tetragonal NaAgO (space group P-42m) (2/2 SL) was studied in TPSS (remark: doubtful: it includes the strain energy of another functional's geometry), where its formation enthalpy equals -0.57 eV atom⁻¹.
hexagonal ordered Ti2Al0.5Ga0.5C (space group P-6m2) (1/1 SL) was studied in DFT (PBEsol), where its formation enthalpy equals -0.80 eV atom⁻¹.
cubic MgNb3 (space group Pm-3n) was studied in DFT (PBEsol), where its lattice parameter along the a axis equals 5.224 Å, its mass per unit volume equals 7.058 g/cc, its average nearest-neighbor distance equals 2.689 Å and its average nearest-neighbor distance around Mg (CN = 12) equals 2.920 Å.
TiVCrN3 (space group P-3m1) was studied in DFT-LDA, where its density of states N(E) averaged over approximately E_F ± 0.4 eV equals 0.724 states/eV per atom, its spin polarization ratio near the Fermi energy equals 16.59 % and its maximum atom-resolved spin moment equals 1.614 μ_B.
An isolated sheet of indium(II) sulfide (InS) (two monolayers stacked with a 180° twist, sulfur above sulfur) was studied in DFT-LDA, where its valence band maximum below the vacuum level equals 6.33 eV.
An isolated sheet of lead dibromide (PbBr2) (parallel-stacked bilayer, Br on top of Br) was studied in DFT (PBEsol), where its valence band maximum below the vacuum level equals 6.95 eV.
orthorhombic ordered In0.5Ga0.5P (space group Pca2_1) (2/2 SL) was studied in DFT (PBE), where its m_h* (harmonic average over directions) equals 0.186 mₑ.
Within DFT (PBE), CdNiS2 (space group P3m1) is found to have a volume of 20.8 Å³ per atom.
An isolated sheet of AsSbSe2Te (parallel bilayer, Se-on-As stacking) was studied in PBE+D3(BJ) (remark: doubtful), where its valence band maximum below the vacuum level equals 5.29 eV.
Within PET-OMat-S (machine-learned potential), BaSrPt2As2 (space group P-3m1) is found to have a volume of 25.4 Å³ per atom.
Within DFT (PBE), tetragonal AlAg (space group P4/mmm) (3/3 SL) is found to have a mass per unit volume of 6.557 g/cc, an average nearest-neighbor distance of 2.836 Å, a lattice parameter along the a axis of 2.871 Å, a cell length c of 12.43 Å, an average nearest-neighbor distance around Al (CN = 12) of 2.874 Å and an average nearest-neighbor distance around Ag (CN = 12) of 2.909 Å.
Within SevenNet-0 (machine-learned potential), monoclinic ordered ZrSSe0.25Te0.75 (space group Cm) is found to have a bulk elastic modulus of 25 GPa.